Simulation summary

| Compound | Case | Functional | Remark | Transition level above valence band of amorphous HfO2 (0/-1) [eV] |
|---|---|---|---|---|
| regular Si atom (as a self-trapping site) near the interface of amorphous HfO2 on amorphous SiO2 | a-SiO$_2$ side, 2.2 Å from interface 1, site with 4 O nearest neighbors | TASK | one site in one model; one charge is only metastable; the same calculation in HSE06 missed its lab check | 5.41 |